DFT results

We ran r²SCAN+rVV10 on rhombohedral MnTa$_3$Te$_8$ (R3m) and found that its magnetic moment is 0.17 μB/atom.